1. Cs2SnBrI3 [Immm], (100) surface, 8.6 Å film: r²SCAN+D3(BJ) conduction band minimum below the vacuum level 3.1 eV
2. CuB2C8N8, sheet: r²SCAN+D4 conduction band minimum below the vacuum level 7.4 eV
3. CsHSe, slab model of the (100) surface, about 10 Å thick (on the ordered crystal's own axes): optB86b-vdW conduction band minimum below the vacuum level 1.8 eV
4. PoSbBr [P3m1], 2D form, 2 layers: rVV10 (remark: doubtful) conduction band minimum below the vacuum level 6.3 eV
5. Pt4S3Se5 [Cm], sheet, 2 layers: rVV10 (remark: doubtful) conduction band minimum below the vacuum level 4.5 eV
6. SnPb2S3, slab model of the (100) surface, about 8 Å thick ({110} on the underlying cubic axes), with Hg for the outermost Pb: vdW-DF-cx conduction band minimum below the vacuum level 4.5 eV
7. RbBS2 [R-3c], (10-10) surface, 7.6 Å film: r²SCAN conduction band minimum below the vacuum level 1.6 eV
8. HgRbF2Br(110) slab [P2_1/m], 7.8 Å film: r²SCAN conduction band minimum below the vacuum level 3.9 eV
9. AlGaIn3Sb5(100) slab [Imm2], 6.8 Å film: LDA conduction band minimum below the vacuum level 4.6 eV
10. Cd2MgSSe2(100) slab [Cmc2_1], 18.9 Å film: r²SCAN+D4 conduction band minimum below the vacuum level 4.2 eV
11. Al2GaAs3(010) slab [Pmn2_1], 12.1 Å film: HSE06 conduction band minimum below the vacuum level 4.0 eV
12. AgSrP(11-20) slab [P6_3/mmc], 4.4 Å film: HSE06 conduction band minimum below the vacuum level 2.7 eV
13. AgScTe2(001) slab [P-42_1m], 13.7 Å film: r²SCAN+D3(BJ) conduction band minimum below the vacuum level 4.2 eV
14. GaIn3Se2S2 [Pm], 2D form, 1 layer: r²SCAN+D3(BJ) (remark: doubtful) conduction band minimum below the vacuum level 4.4 eV
15. CaP4 [P21/c], (010) surface, 7.7 Å film: vdW-DF3-opt2 conduction band minimum below the vacuum level 3.7 eV
16. InScN2(11-20) slab [P3m1], 7.1 Å film: r²SCAN conduction band minimum below the vacuum level 3.3 eV